DFT results

compound  symmetry  system  functional  remark  result
VSi2  P6222  one F atom captured by the V monovacancy, F in 3-fold Si coordination  r2SCAN  -  Bader charge of F -0.96 e; Bader volume of F 9.5 Å³
the reaction Al(CH3CH(CH2)CH3)3* + CuCl* → Al(CH3CH(CH2)CH3)3Cl* + Cu* on Al/Cu-terminated θ-CuAl2(101)  -  -  rev-vdW-DF2  this method puts whole depositions too far uphill  reaction energy (each species adsorbed separately) 0.05 eV
4H-SiC(000-1) with bilayer-height steps and H termination away from the reaction site  -  reaction H(g) + CH3* → CH4(g) (abstraction by a radical) at a surface Si atom at a step's edge, H adsorbed on a neighbouring Si atom, 2.62 nm² slab cell  transition-state theory on r2SCAN+rVV10  this method missed its lab check on barriers  log10 of the rate of crossing the barrier in s⁻¹ (from the gas at 1 Torr, per free site, 1100 °C) 2.8; log10 of the rate of crossing the barrier in s⁻¹ (from the gas at 1 Torr, per free site, 1350 °C) 3.2; log10 of the rate of crossing the barrier in s⁻¹ (from the gas at 1 Torr, per free site, 1600 °C) 3.6
(111)-oriented AlFe surface  Pm-3m  Fe termination, Al site 0.57 Å deeper than the outermost atom, 16.4 Å slab with Al-terminated back face, cleaved at a 0.82 Å interplanar gap, geometry optimized with 1×1 periodicity  r2SCAN  a lower, probably false magnetic state was set aside  outward displacement from the bulk site 0.00 Å; lateral displacement from the bulk site 0.00 Å; Bader charge 1.67 e; shortest Al-Fe distance 2.387 Å
gaseous AsH(OiPr)2  -  name: diisopropoxyarsine  ωB97M-V//ωB97X-D3(BJ)  -  As 4p share of the extra electron's orbital in the relaxed anion 74 %; O 2p share of the extra electron's orbital in the relaxed anion 23 %; root-mean-square radius of the extra electron's orbital in the relaxed anion 1.8 Å
AlAs  -  hydrogen–oxygen complex (H_i–O_As), charge state +2, Cs symmetry  PBEsol at r2SCAN's lattice  -  bond length O-H (at the defect, 64-site cell, one k-point) 0.995 Å
α-cristobalite SiO2(101) with 4.9 single silanols per nm²  -  band of the bend of CH bonded to two C and Ru (mixed with the C-C stretch of CH bonded to two C and Ru; the 4th highest in wavenumber of 5 such; one mode per cell) at the reacting site before the step O-Ru(C5H5)* + H2O → O-Ru(OH)* + CpH (earlier: RuCp2 binds at O-H and loses Cp as CpH), 1.6 nm² cell  PBEsol  such values missed their lab check in r2SCAN+rVV10  harmonic wavenumber 965 cm-1
the reactant complex of the gas-phase protolysis Hf(CH3O)3F + CH3OH → Hf(CH3O)4 + HF  -  singlet  ωB97X-D3(BJ)  -  entropy at 298 K and 1 bar relative to the separated reactants -158.2 J/(mol K); total Hirshfeld charge on the first reactant's atoms -0.19 e
porous low-k organosilicate glass (SiCOH) with two methyl groups per three Si atoms (simulated as Si27C18O45H54)  -  reaction Si-CH3 + CH3OH → Si-OCH3 + CH4 of one molecule with one Si-CH3 bond, attack at the Si of one SiO3C1 unit, 1.85 Å bond picked for low final-state energy, leaving C attached to 3 H and 1 Si at 111°, 111° and 112° to this bond  r2SCAN+rVV10  the glass is a bond-switching model  zero-point correction to the energy of the molecule beside the bond before it reacts (relative to the free gas and the empty glass) 0.04 eV; zero-point correction to the transition-state energy (relative to the free gas and the empty glass) -0.06 eV; zero-point correction to the reaction energy (from the free gas and the empty glass, with the by-product removed to the gas) -0.02 eV
As vacancy near the interface of Al2O3 on As-terminated GaAs(001)  -  6.5 Å into the GaAs from interface 1, the upper As-terminated (001) face of GaAs against Al2O3, at a site bonded to 4 Ga  HSE06  one site in one model  net spin moment (charge state -1) 0.00 μB; shortest distance across the vacancy, Ga-Ga (charge state -1) 2.62 Å
one O2 molecule on free-standing graphene with a V2 defect whose 4 edge carbons are exchanged for O  -  at the top of the permeation barrier  r2SCAN+rVV10  -  distance of its centre of mass from the sheet's mid-plane 0.00 Å; lateral distance of its centre of mass from the defect's centre 0.00 Å; acute angle between the molecule's axis and the sheet's normal 26 degrees; Bader charge of the molecule -0.03 e; shortest distance from the molecule's O to the sheet's O 2.27 Å; O-O bond length in the molecule 1.222 Å
AlN  -  oxygen–gallium complex (O_N–Ga_Al), charge 0, spin 1/2, about Cs symmetry, nucleus: Al with 4 N at 1.87 to 1.90 Å, 6.27 Å from the atom with the most spin, mean of 2 alike  HSE06  this charge is never the stable one; rough, as it's sensitive to the k-mesh; the isotropic part lacks core polarization  principal ²⁷Al hyperfine value (smallest in size) 7.51 MHz; principal ²⁷Al hyperfine value (middle in size) 7.82 MHz; principal ²⁷Al hyperfine value (largest in size) 7.95 MHz
monoclinic HfO2  P21/c  nitrogen–tin complex (N_i–Sn_Hf), charge state +2, total spin 1/2, approximate point group C1  DD-PBE0 on HSE06 geometries  -  net spin on all the Hf atoms 0.01 electrons; net spin on all the N atoms 0.66 electrons; net spin on all the O atoms 0.33 electrons; net spin on all the Sn atoms 0.00 electrons
Cu at the Σ3 (111)[1-10] STGB in bcc W  -  interstitial solute, N/A = 5.75 nm⁻²  r2SCAN  -  shortest Cu-W distance 2.37 Å; Bader charge of the Cu solute -0.57 e; expansion normal to the boundary, relative to the clean one 0.53 Å
HfZrO4  Pc  Sc on Hf's site next to Ta on Hf's site, polar orthorhombic phase, Hf and Zr in alternate (001) planes, charge 0  r2SCAN  -  Bader charge of O (one atom 1.2 Å from the defect's centre) -1.32 e; Bader charge of O (one atom 1.3 Å from the defect's centre) -1.28 e; Bader charge of O (one atom 2.3 Å from the defect's centre) -1.30 e; Bader charge of O (one atom 2.7 Å from the defect's centre) -1.35 e; Bader charge of O (mean over 4 atoms 2.9 Å from the defect's centre) -1.31 e; Bader charge of O (one atom 3.2 Å from the defect's centre) -1.32 e
shorted FeCAP made of (001)-oriented Pca21 Hf0.5Zr0.5O2 and (111)-oriented, tantalum-terminated TaN electrodes  -  single-domain ordered alloy with 8 cation layers, abrupt contacts to rock-salt TaN strained to the film's lattice, zero of polarization at cubic fluorite, polarized toward the top contact, where 1/2 F is added per outermost cation  PBEsol on r2SCAN+rVV10 geometries  the same calculation in HSE06 missed its lab check; an electrode reconstructed  electron barrier (interface that the polarization points away from) 0.82 eV; electron barrier (interface that the polarization points toward) 0.71 eV; hole barrier (interface that the polarization points away from) 3.23 eV; hole barrier (interface that the polarization points toward) 3.34 eV
Ge on Ga's site with added H near the interface of SiO2 on the polar faces of GaN  -  Ga-face GaN(0001)/SiO2, interface no. 1, 3.2 Å on the GaN side  r2SCAN  one site in one model; not checked against measurements  binding energy (positive if bound) relative to a free H atom (charge +1 before and after) 0.86 eV; binding energy (positive if bound) relative to a free H atom (charge 0 before and after) 0.46 eV; binding energy (positive if bound) relative to a free H atom (Fermi level at the VBM of GaN) 2.61 eV; binding energy (positive if bound) relative to a free H atom (Fermi level at mid-gap of GaN) 1.43 eV; binding energy (positive if bound) relative to a free H atom (Fermi level at the CBM of GaN) 0.73 eV
additional F atom in a-W4N  -  highest transition state along the easiest infinite diffusion path in a single cell, W neighbor distances 2.03/2.05/2.38 Å  r2SCAN  a learned potential made the glass  Bader charge of F -0.81 e; rough partial volume of F 13.7 Å³; largest displacement of a host atom (one of W) 0.75 Å
Hf0.5Zr0.5O2 (Pca2₁)  -  (011) film, -3% biaxial strain, Hf16Zr16O64 SQS cell, homogeneous polarization switching with polar and spacer layers interchanged  r2SCAN+rVV10  not checked against measurements  switching barrier 43.6 meV per formula unit; spontaneous polarization (half the charge switched along c) 58.8 μC/cm²; spontaneous polarization (normal to the film) 42.8 μC/cm²
SiH2(NEt2)2 adsorbed on bare Ti(0001)  -  coverage 0.64 per nm², reacted: split into SiC8H20N2 (on Ti) and 2 × H (on Ti), 1 Si-H and 1 C-H bonds opened  vdW-DF2  -  shortest bond from adsorbate N to surface Ti 2.26 Å
ferroelectric TaLiO3  R3c  barium substituting for lithium, optimal growth conditions for doping, Ba at -2.61 eV and Li at -1.27 eV on a chemical-potential scale where the pure elements are 0  r2SCAN with HSE06 band edges  not converged with the cell's size; not checked against measurements  formation energy with Fermi level at valence band top (charge +1) -1.23 eV; formation energy with Fermi level in mid gap 1.48 eV
amorphous In-Ga-Zn oxide (In:Ga:Zn = 2:1:2)  -  O atom (bonded to 3 In and 1 Zn at 1.99 to 2.31 Å), defect-free, quenched sample 6  HSE06 on r2SCAN geometries  such values missed their lab check; a learned potential made the glass  quadrupole coupling C_Q of ¹⁷O 1.86 MHz
bare Si(111)-2×2 with adatoms  -  band of the bend of SiH bonded to three Si (2 modes per cell) at the reacting site after the step SiH2Cl2(g) → SiHCl2* + H* (at an adatom and the nearest rest atom (bare Si and bare Si)), in-plane cell area of 1.5 nm²  PBEsol  not checked against measurements; the product may have lower forms  infrared intensity (per cell, field normal to the surface) 0.0 km/mol
amorphous In-Ga-Zn oxide (In:Ga:Zn = 1:1:4)  -  Zn atom (bonded to 4 O; 3.00 Å from the defect) at an O vacancy (charge 0; the missing O was bonded to 3 Zn; nearest metals Zn at 1.6 Å, Zn at 1.7 Å, Zn at 2.1 Å, Zn at 3.0 Å and Zn at 3.0 Å)  LAK on r2SCAN geometries  such values missed their lab check; a learned potential made the glass  quadrupole coupling C_Q of ⁶⁷Zn 17.8 MHz
bare (111)-oriented rhodium surface  -  ordered monolayer of the alkyne C20H38 (R-C≡CH → RCC* + ½ H2, R = octadecyl), 4.6 molecules/nm², 2 per cell  rev-vdW-DF2  this kind of calculation missed its lab check  monolayer thickness (from the uncoated surface's top atom to the molecules', not counting H) 20.6 Å
Nb in place of one Co atom 2.1 Å below the Al/Co-terminated CoAl(110) surface  -  -  rev-vdW-DF2  this method missed its lab check on pure metals; run without spin, though it may be magnetic  substitution energy (Nb taken from solid Nb, Co returned to ferromagnetic solid Co) 1.28 eV; segregation energy (from the like site 4.1 Å deep, negative if this site is favored) -1.48 eV
single Ag atom adsorbed at a close-packed step of V(110)  -  -  transition-state theory on RPBE with PBEsol's prefactor  the same calculation in r2SCAN+rVV10 missed its lab check on barriers; the prefactor is assumed, and may be tenfold off  rate per path of descending the step by exchange (25 °C) 930 s⁻¹; rate per path of descending the step by exchange (100 °C) 63000 s⁻¹; rate per path of descending the step by exchange (250 °C) 7.7e+06 s⁻¹; rate per path of descending the step by exchange (400 °C) 1.1e+08 s⁻¹
amorphous In-Ga oxide (In:Ga = 1:5)  -  O atom (neighbours Ga at 1.88 Å (which has 4 O), Ga at 1.89 Å (4 O), Ga at 1.98 Å (4 O); 2.21 Å from the defect) at an O vacancy (charge +2; the missing O was bonded to 1 In and 2 Ga; nearest metals Ga at 2.1 Å, Ga at 2.4 Å, In at 2.5 Å, Ga at 3.6 Å and Ga at 3.6 Å), 1 eV broadening, energy scale calibrated to ZnO's measured peak  r2SCAN with half a core hole  such values missed their lab check; a learned potential made the glass; includes a lasting rearrangement of the glass  onset of the O K-edge absorption (where the cross-section reaches 0.25 Mb) 532.61 eV; centroid of the O K-edge absorption (over 528 to 548 eV) 538.69 eV; peak energy of the O K-edge absorption (1st of 2 peaks) 534.9 eV; peak energy of the O K-edge absorption (2nd of 2 peaks) 538.4 eV
wurtzite GaN with In on 16.7% of the cation sites  -  (0001) film at +2% biaxial strain, one quasi-random Ga40In8N48 cell, lowest unconstrained path found for polarization reversal in 48 formula units  PBEsol  not checked against measurements  switching barrier 100.1 meV per formula unit
bare (110)-oriented molybdenum surface  -  C atom (bonded to O and Cr; one of 3 alike) of intact adsorbed Cr(CO)6, coverage = 0.89/nm2  RPBE ΔSCF on r2SCAN+rVV10 geometries  not checked against measurements  core-level C 1s binding-energy shift (relative to C bonded to O and Cr in gaseous Cr(CO)6, after adding the adsorbate-free surface's work function) -2.84 eV
zircon-type HfSiO4  -  scandium substituting for hafnium, charge -1, atom: O with 1 Si at 1.61 Å, 1 Sc at 2.13 Å and 1 Hf at 2.21 Å, 2.1 Å from the defect  r2SCAN ΔSCF  such values missed their lab check  core-level O 1s binding-energy shift (relative to the perfect crystal) -0.68 eV; initial-state part of the O 1s shift (relative to the perfect crystal) -0.68 eV; final-state (screening) part of the O 1s shift (relative to the perfect crystal) 0.00 eV
interstitial Ag atom in the vicinity of the a-HfO2/a-InGaZn4O7 interface  -  3.7 Å into amorphous InGaZn4O7 from interface 2, bonded to 4 O at charge +5 and to 3 O + 3 Zn at charge +1  HSE06  one site in one model; a metastable level; the glass itself may hold the carrier; includes a wider rearrangement of the stack; involves a charge at which the stack's own anions bond to each other; the defect moves or rebonds away from this site; not converged with the cell's size; its depth differs with its charge  transition level above valence band of amorphous InGaZn4O7 (+5/+4) 0.88 eV; transition level below conduction band of amorphous InGaZn4O7 (+5/+4) 1.59 eV; transition level above valence band of amorphous HfO2 (+5/+4) 0.91 eV; transition level below conduction band of amorphous HfO2 (+5/+4) 4.64 eV